- Fe3Zn (Fm-3m): r2SCAN meta-GGA total magnetic moment per atom 2.0 Bohr magnetons per atom
- PtV2SnS8 (P2/m): optB86b-vdW total magnetic moment per atom 0.1 Bohr magnetons per atom
- Rh5Mn (P-3m1): rVV10 total magnetic moment per atom 0.3 Bohr magnetons per atom
- MnTe2 (R-3m), -1.6% (0001) biaxial strain: r²SCAN+rVV10 total magnetic moment per atom 1.0 Bohr magnetons per atom
- Fe2Si (P-62m), pressure: 1.5 GPa: WC total magnetic moment per atom 1.2 Bohr magnetons per atom
- hexagonal MnFeGe, +2% uniaxial strain parallel to [1-100]: BEEF-vdW total magnetic moment per atom 1.5 Bohr magnetons per atom
- MnS5F (C2): r²SCAN+rVV10 total magnetic moment per atom 0.5 Bohr magnetons per atom
- CrAu5 (Cmmm), -3.6% uniaxial strain along [010]: r2SCAN meta-GGA total magnetic moment per atom 0.7 Bohr magnetons per atom
- CoBi2O6 (P-31m): WC total magnetic moment per atom 0.3 Bohr magnetons per atom
- Hf2ZrVN4 (Pmmm), pressure: 12 GPa: HSE06 hybrid DFT total magnetic moment per atom 0.3 Bohr magnetons per atom
- Ti4CoAg8Al3 (P4/mmm), pressure: 8 GPa: r2SCAN meta-GGA total magnetic moment per atom 0.4 Bohr magnetons per atom
- Co7Al (Fm-3m), +1.6% (001) biaxial strain: DFT-LDA total magnetic moment per atom 1.2 Bohr magnetons per atom